Formula  Symmetry  Theory  Spin splitting at the valence edge in HSE06 [meV]  Valley splitting of the valence edge in HSE06 [meV]
AgAlGeSe4  I-4  HSE06 with spin-orbit coupling  27  27